Computed values

r²SCAN gives BaSi (Cmcm, #63) a net spin moment of 0.00 μB per atom. r2SCAN+U gives F$_{7}$HfMnRb (Cm, #8) a net spin moment of 0.00 μB per atom. GGA-PBE predicts that Nb$_{3}$Ti$_{2}$ (C2/m, #12) has a density of 7.04 g/cm³, an energy above the lowest-energy combination of other phases of 57 meV atom⁻¹, an energy of cohesion of 6.25 eV/atom and an electronic density of states at the Fermi level N(E$_{F}$) of 1.48 per eV per atom. As measured, VN (NaCl type, Fm-3m) has a cohesive energy of 6.24 eV per atom. As measured, VN (cubic, Fm-3m) has a density of 6.04 g/cm³. GGA-PBE gives WC-type VN (P-6m2) a density of 6.27 g/cm³, an energy above the lowest-energy combination of other phases of -171 meV atom⁻¹, an energy of cohesion of 6.49 eV/atom and an electronic density of states at the Fermi level N(E$_{F}$) of 0.14 per eV per atom.